Q: What does DFT-r2SCAN give for a Ga atom (neighbours O at 1.81, 1.85 and 1.87 Å; nearest metal Zn at 2.67 Å; 1.96 Å from the defect) with the most spin in its sphere at an O vacancy (charge +1; the missing O was bonded to 2 In, 1 Ga and 1 Zn; nearest metals Zn at 1.9 Å, Ga at 2.0 Å, In at 2.5 Å, In at 2.7 Å and Ga at 3.2 Å) in amorphous oxide with a metal composition of In:Ga:Zn = 4:1:1 (remark: not checked against measurements; a learned potential made the glass; the structure isn't a minimum in HSE06; this method's Ga and In couplings were 30 to 70% too small in two measured radicals; the isotropic part lacks core polarization; this form is never the stable one in HSE06)?
A: The ⁶⁹Ga isotropic HFC constant is 1134 MHz, the principal ⁶⁹Ga hyperfine coupling constant of smallest magnitude is 1066 MHz, the principal ⁶⁹Ga hyperfine coupling constant of intermediate magnitude is 1068 MHz and the ⁶⁹Ga hyperfine principal value (largest in magnitude) is 1268 MHz.

Task: estimate the HSE06 on r2SCAN geometries result for the metal with the most spin at an O vacancy holding one H (charge 0; with one electron trapped on metals) in amorphous InGaZnO4 (remark: not checked against measurements; a learned potential made the glass; this method's Ga and In couplings were 30 to 70% too small in two measured radicals; the isotropic part lacks core polarization; such forms are almost never the stable ones; most sites may ionize in a larger cell; some sites aren't minima in HSE06; some sites have a separate and much higher structure than the next lower charge's).
Answer: average ⁶⁹Ga A_iso over 9 sites where that is Ga 2558 MHz, lowest isotropic ⁶⁹Ga hyperfine coupling constant among 9 sites where that is Ga 932 MHz, most positive signed A_iso of ⁶⁹Ga among 9 sites where that is Ga 3691 MHz and A_iso of ⁶⁹Ga, 1σ scatter over 9 sites where that is Ga 848 MHz

Task: estimate the HSE06 on r2SCAN geometries result for a Ga atom (neighbours O at 1.85, 1.92, 1.92, 1.94 and 2.02 Å; nearest metal Ga at 2.88 Å; 4.95 Å from the defect) at an O vacancy with one H 2.3 Å away (charge 0; as H on metal; the missing O was bonded to 3 Ga; the metals nearest to the vacant site are Ga at 1.8 Å, Ga at 2.0 Å, Ga at 2.2 Å, Ga at 3.1 Å and Zn at 3.4 Å) in amorphous Ga-Zn oxide (Ga:Zn = 5:1) (remark: not checked against measurements; a learned potential made the glass; this method's Ga and In couplings were 30 to 70% too small in two measured radicals; the isotropic part lacks core polarization; this form is never the stable one in HSE06).
Answer: ⁶⁹Ga isotropic HFC constant 55.0 MHz, principal ⁶⁹Ga hyperfine coupling constant of smallest magnitude 53.2 MHz, principal ⁶⁹Ga hyperfine coupling constant of intermediate magnitude 53.4 MHz and ⁶⁹Ga hyperfine principal value (largest in magnitude) 58.6 MHz

Q: What does HSE06 on r2SCAN geometries give for a Ga atom (neighbours O at 1.83, 1.90, 2.00 and 2.00 Å; nearest metal Ga at 2.83 Å; 2.13 Å from the defect) at an O vacancy (charge +1; the missing O was bonded to 3 Ga; nearest metals Ga at 1.6 Å, Ga at 2.1 Å, Ga at 2.2 Å, Ga at 3.1 Å and Zn at 3.3 Å) in amorphous ternary oxide containing gallium and zinc in a mole ratio of 2 to 1 (remark: not checked against measurements; a learned potential made the glass; this method's Ga and In couplings were 30 to 70% too small in two measured radicals; the isotropic part lacks core polarization; this form is never the stable one in HSE06)?
A: The ⁶⁹Ga isotropic HFC constant is 270 MHz, the principal ⁶⁹Ga hyperfine coupling constant of smallest magnitude is 240 MHz, the principal ⁶⁹Ga hyperfine coupling constant of intermediate magnitude is 241 MHz and the ⁶⁹Ga hyperfine principal value (largest in magnitude) is 329 MHz.

Q: What does DFT-r2SCAN give for a Ga atom (neighbours O at 1.83, 1.87, 1.87 and 1.88 Å; nearest metal Ga at 2.97 Å; 4.08 Å from the defect) at an O vacancy with one H 3.4 Å away (charge 0; as H on metal; the missing O was bonded to 3 Ga; the metals nearest to the vacant site are Ga at 2.2 Å, Ga at 2.4 Å, Ga at 2.6 Å, Ga at 3.1 Å and Ga at 3.3 Å) in amorphous Ga2O3 (remark: not checked against measurements; a learned potential made the glass; this method's Ga and In couplings were 30 to 70% too small in two measured radicals; the isotropic part lacks core polarization; this form is never the stable one in HSE06)?
A: The ⁶⁹Ga isotropic HFC constant is 41.4 MHz, the principal ⁶⁹Ga hyperfine coupling constant of smallest magnitude is 38.8 MHz, the principal ⁶⁹Ga hyperfine coupling constant of intermediate magnitude is 39.1 MHz and the ⁶⁹Ga hyperfine principal value (largest in magnitude) is 46.2 MHz.

Task: estimate the HSE06 on r2SCAN geometries result for a Ga atom (neighbours O at 1.83, 1.89, 1.91, 1.92 and 2.11 Å; nearest metal Ga at 2.71 Å; 4.63 Å from the defect) at an O vacancy (charge +1; the missing O was bonded to 2 Ga and 1 Zn; nearest metals Zn at 1.4 Å, Ga at 2.1 Å, Ga at 2.5 Å, Ga at 2.7 Å and Ga at 3.3 Å) in amorphous ternary oxide containing gallium and zinc in a mole ratio of 1 to 2 (remark: not checked against measurements; a learned potential made the glass; this method's Ga and In couplings were 30 to 70% too small in two measured radicals; the isotropic part lacks core polarization; this form is never the stable one in HSE06).
Answer: ⁶⁹Ga isotropic HFC constant 35.3 MHz, principal ⁶⁹Ga hyperfine coupling constant of smallest magnitude 34.3 MHz, principal ⁶⁹Ga hyperfine coupling constant of intermediate magnitude 34.9 MHz and ⁶⁹Ga hyperfine principal value (largest in magnitude) 36.6 MHz

Q: What does LAK on r2SCAN geometries give for a Ga atom (neighbours O at 1.80, 1.83 and 1.85 Å; H at 1.65 Å; nearest metal Ga at 2.84 Å; 1.65 Å from the defect) at an O vacancy holding one H (charge 0; as H on metal; the missing O was bonded to 2 Ga and 1 Zn; nearest metals Zn at 1.7 Å, Ga at 1.9 Å, Ga at 1.9 Å, Ga at 3.1 Å and Zn at 3.3 Å) in amorphous oxide with a metal composition of In:Ga:Zn = 1:2:1 (remark: not checked against measurements; a learned potential made the glass; it may ionize in a larger cell; the isotropic part lacks core polarization; this form is never the stable one in HSE06)?
A: The ⁶⁹Ga isotropic HFC constant is 443 MHz, the principal ⁶⁹Ga hyperfine coupling constant of smallest magnitude is 417 MHz, the principal ⁶⁹Ga hyperfine coupling constant of intermediate magnitude is 417 MHz and the ⁶⁹Ga hyperfine principal value (largest in magnitude) is 494 MHz.

Task: estimate the DFT-r2SCAN result for a Ga atom (neighbours O at 1.94, 1.95, 1.99 and 2.01 Å; H at 1.65 Å; nearest metal Ga at 2.97 Å; 1.65 Å from the defect) at an O vacancy holding one H (charge 0; as H on metal; the missing O was bonded to 2 In and 1 Ga; nearest metals Ga at 1.8 Å, In at 2.4 Å, In at 2.5 Å, Ga at 3.1 Å and Zn at 3.2 Å) in amorphous oxide with a metal composition of In:Ga:Zn = 3:1:2 (remark: not checked against measurements; a learned potential made the glass; it may ionize in a larger cell; this method's Ga and In couplings were 30 to 70% too small in two measured radicals; the isotropic part lacks core polarization; this form is never the stable one in HSE06).
Answer: ⁶⁹Ga isotropic HFC constant 218 MHz, principal ⁶⁹Ga hyperfine coupling constant of smallest magnitude 203 MHz, principal ⁶⁹Ga hyperfine coupling constant of intermediate magnitude 204 MHz and ⁶⁹Ga hyperfine principal value (largest in magnitude) 246 MHz